Computed values

Crystal, Symmetry, Case, Theory, Result
MnMoCaP2, I-4m2, -, PET-OMat-S (machine-learned potential), formation energy per atom -0.69 eV per atom
IrLa4SeS2, P2/m, -, PET-OMAD-S (machine-learned potential), bulk modulus K 82 GPa
barium carbide, C2/c, -, HSE12s, average volume per atom 23.1 Å³/atom
Ti4WCu3, P4/mmm, -1.5% biaxial strain in the (100) plane, r2SCAN, average volume per atom 14.7 Å³/atom
V6WPd, Cmmm, -, HSE06, computed band-gap energy 0.00 eV
B2Al4N3As3, P3m1, -, PBEsol, computed band-gap energy 0.00 eV
AlCuSTe, Pmm2, -, r2SCAN, volumetric mass density 4.620 g/cm^3; ⟨dNN⟩ 2.383 Å
InCo7, Fm-3m, -, MN15-L, "near-Fermi-level density of states (DOS, window half-width ≈ 0.2 eV) 1.276 states/eV per atom; spin polarisation near the Fermi level -79.10 %; largest single-site spin moment (m_max) 2.022 μB"